(V_O + H) near the interface of monolayer WS2 with an overlying amorphous HfO2 film, within non-crystalline HfO2, 1.1 Å from interface no. 1; r²SCAN+rVV10 (remark: one site in one model; the defect moves or rebonds away from this site; a lower structure may be missing; the passivant doesn't stay bonded at the defect; includes a wider rearrangement of the stack; not checked against measurements); binding energy (positive if bound) relative to a free H atom, Fermi level at the VBM of monolayer WS2 3.88 eV; binding energy (positive if bound) relative to a free H atom, Fermi level at mid-gap of monolayer WS2 3.03 eV
tungsten on gallium's site with extra hydrogen near the interface of amorphous SiO2 on amorphous InGaZnO4, model 2, within non-crystalline InGaZnO4, 6.8 Å from interface no. 1; DFT-r2SCAN (remark: one site in one model; includes a wider rearrangement of the stack; an unsure charge correction; not checked against measurements); Eb(H) at EF = EV of a-InGaZnO4 (vs. free H atom, Eb > 0 means bound) 4.45 eV; detachment energy of hydrogen as a free atom when the Fermi level lies at midgap of amorphous InGaZnO4 3.69 eV; detachment energy of hydrogen as a free atom when the Fermi level lies at the conduction band edge of amorphous InGaZnO4 2.94 eV